DFT results

Zr₄CN₃ (space group Pm3̄m), +2.4% biaxial strain in (001), no Poisson relaxation by GGA-PBEsol → mean NN distance 2.291 Å, shortest bond length from C to its first coordination sphere 2.291 Å, longest C bond length in the first coordination shell 2.346 Å
Cu₂SeBr₂ (space group Pmmm), constrained to the Cu₂SBr₂ lattice by rev-vdW-DF2 → mean NN distance 2.357 Å, average distance from the Se site to its 4 nearest neighbors 2.381 Å
InGa2Sb3 (space group Imm2) by DFT-LDA → mean NN distance 2.649 Å, a-axis lattice constant 4.377 Å, b-axis lattice constant 13.13 Å, length of lattice vector c 6.194 Å, average distance from the Sb site to its 4 nearest neighbors 2.683 Å
tin silicide SnSi₅ (space group Imm2), constrained to the GeSi₅ lattice by GGA-PBEsol → mean NN distance 2.330 Å, average distance from the Sn site to its 4 nearest neighbors 2.511 Å
Al₈N₅P₃ (space group P3m1), constrained to the Ga₈N₅P₃ lattice by GGA-PBE → mean NN distance 2.050 Å, mean distance between the Al site and its first-shell neighbors 2.115 Å
Bi2TeSe (space group P3m1), -4.5% uniaxial strain along [1-100], other dimensions held by PBE+D3(BJ) → mean NN distance 2.964 Å, shortest bond length from Bi to its first coordination sphere 2.845 Å, longest Bi bond length in the first coordination shell 3.334 Å
manganese zirconium oxide MnZrO₃ (space group R3c), -3% biaxial strain in (0001), no Poisson relaxation by GGA-PBE → mean NN distance 2.035 Å, shortest bond length from Zr to its first coordination sphere 2.034 Å, longest Zr bond length in the first coordination shell 2.166 Å
PtSO (space group R3m), constrained to the NiSO lattice by PBE+D3(BJ) → mean NN distance 2.137 Å, average distance from the Pt site to its 6 nearest neighbors 2.162 Å
potassium indium telluride KInTe₂ (space group I4/mcm), constrained to the TlInTe₂ lattice by GGA-PBEsol → mean NN distance 2.999 Å, average distance from the K site to its 10 nearest neighbors 3.558 Å
lithium scandium sulfide LiScS₂ (space group P3m1), constrained to the LiAlS₂ lattice by GGA-PBEsol → mean NN distance 2.306 Å, average distance from the Sc site to its 4 nearest neighbors 2.388 Å
InGaNAs (space group P3m1), +2.4% [0001] uniaxial strain, lateral dimensions fixed by GGA-PBEsol → mean NN distance 2.146 Å, shortest bond length from N to its first coordination sphere 1.961 Å, longest N bond length in the first coordination shell 1.961 Å
ScSbSe₂Te, 2D sheet, isotropic in-plane strain of +0.5% by GGA-PBE → mean NN distance 2.823 Å, thickness between the outermost atoms 6.640 Å, shortest bond length from Sb to its first coordination sphere 2.950 Å, longest Sb bond length in the first coordination shell 3.045 Å
4H-SiC (space group P63mc), +1.5% biaxial strain in the (0001) plane, other dimensions held by GGA-PBE → mean NN distance 1.908 Å, shortest bond length from Si to its first coordination sphere 1.905 Å, longest Si bond length in the first coordination shell 1.919 Å
HfTiC (space group R3m), +1% biaxial strain in the (0001) plane, other dimensions held by GGA-PBE → mean NN distance 2.187 Å, shortest bond length from Hf to its first coordination sphere 2.280 Å, longest Hf bond length in the first coordination shell 2.280 Å
NaBiF2Br2 (space group P4mm), +2% biaxial strain in the (001) plane, other dimensions held by GGA-PBE → mean NN distance 2.684 Å, shortest bond length from Na to its first coordination sphere 2.543 Å, longest Na bond length in the first coordination shell 2.543 Å
ordered Sn₀.₂Si₀.₈C (space group I4̄m2), [110]–[001] shear strain: +3.38% by GGA-PBE → mean NN distance 1.922 Å, shortest bond length from Sn to its first coordination sphere 2.124 Å, longest Sn bond length in the first coordination shell 2.149 Å
cesium copper fluoride Cs₂CuF₄ (space group I4/mmm), constrained to the Cs₂AgF₄ lattice by GGA-PBE → mean NN distance 2.346 Å, average distance from the Cu site to its 6 nearest neighbors 2.156 Å
intermetallic RuPd (space group P4/mmm), constrained to the MnPd lattice by GGA-PBE → mean NN distance 2.717 Å, average distance from the Ru site to its 12 nearest neighbors 2.760 Å
NaNbS2 (space group P63/mmc), +3% biaxial strain in the (11-20) plane, other dimensions held by GGA-PBEsol → mean NN distance 2.598 Å, shortest bond length from Nb to its first coordination sphere 2.501 Å, longest Nb bond length in the first coordination shell 2.524 Å
lead zirconium tin oxide Pb₃ZrSn₂O₉ (space group Cmm2), constrained to the Pb₃ZrTi₂O₉ lattice by GGA-PBE → mean NN distance 2.094 Å, mean distance between the Sn site and its first-shell neighbors 1.977 Å
PbGe3 (space group P-4m2), on the lattice of SnGe3 by GGA-PBEsol → mean NN distance 2.516 Å, average distance from the Pb site to its 4 nearest neighbors 2.643 Å
sodium bromide (space group Pm3̄m), constrained to the NaCl lattice by GGA-PBE → mean NN distance 3.035 Å, average distance from the Br site to its 8 nearest neighbors 3.035 Å
copper zinc tin sulphide (space group I4̄), +1.6% biaxial strain in (001), no Poisson relaxation by GGA-PBEsol → mean NN distance 2.332 Å, shortest bond length from Cu to its first coordination sphere 2.306 Å, longest Cu bond length in the first coordination shell 2.309 Å
intermetallic CoAl₃ (space group P4₂/mnm), constrained to the CoGa₃ lattice by GGA-PBE → mean NN distance 2.391 Å, mean distance between the Al site and its first-shell neighbors 2.667 Å
zirconium molybdenum nitride ZrMoN₂ (space group P6̄m2), +1% biaxial strain in (0001), no Poisson relaxation by GGA-PBEsol → mean NN distance 2.113 Å, shortest bond length from N to its first coordination sphere 2.113 Å, longest N bond length in the first coordination shell 2.210 Å
wurtzite magnesium telluride, +2.4% biaxial strain in (0001), no Poisson relaxation by GGA-PBEsol → mean NN distance 2.827 Å, shortest bond length from Mg to its first coordination sphere 2.827 Å, longest Mg bond length in the first coordination shell 2.837 Å
TiPtSi (space group Pnma), on the lattice of TiCoSi by GGA-PBEsol → mean NN distance 2.317 Å, average distance from the Pt site to its 4 nearest neighbors 2.321 Å
WVC2 (space group Pmm2), +2.4% shear strain between [001] and [100] by r²SCAN → mean NN distance 2.127 Å, shortest bond length from W to its first coordination sphere 2.148 Å, longest W bond length in the first coordination shell 2.186 Å
scandium gallium magnesium oxide ScGaMgO₄ (space group R3m), +4.5% biaxial strain in (101̄0), no Poisson relaxation by GGA-PBE → mean NN distance 2.041 Å, shortest bond length from O to its first coordination sphere 1.955 Å, longest O bond length in the first coordination shell 2.250 Å
CdGePCl (space group P3m1), on the lattice of CdSnPCl by rev-vdW-DF2 → mean NN distance 2.672 Å, average distance from the Ge site to its 3 nearest neighbors 2.652 Å
CoPd (space group P3m1), +1.5% uniaxial strain along [1-100], other dimensions held by GGA-PBEsol → mean NN distance 2.544 Å, shortest bond length from Pd to its first coordination sphere 2.580 Å, longest Pd bond length in the first coordination shell 2.826 Å
vanadium molybdenum nitride VMoN₂ (space group P6̄m2), -1.5% biaxial strain in (0001), no Poisson relaxation by GGA-PBEsol → mean NN distance 2.070 Å, shortest bond length from N to its first coordination sphere 2.029 Å, longest N bond length in the first coordination shell 2.146 Å